Calculated properties

When BaFeMnP2 [I-4m2, No. 119] is calculated with PBEsol+SOC (remark: doubtful), the net magnetization is 0.20 μ_B/atom. When Al2O6W [P-31m, No. 162] (under biaxial strain of -1.2% in the (0001) plane) is calculated with r2SCAN+D3(BJ)-ATM, the computed Eg (direct) is 3.349 eV.